At the GGA-PBEsol level, the band of the antisymmetric deformation of CH3 bonded to Si (6 modes per cell) at the reacting site after the step O-H* + HfCl4 → O-HfCl3* + HCl on α-cristobalite SiO2(101) with 2.4 OSiMe3 and 2.4 OH per nm² (1.6 nm² cell) (remark: not checked against measurements; one of several forms of this termination; the product may have lower forms) shows an out-of-plane IR intensity per cell of 5.4 km/mol.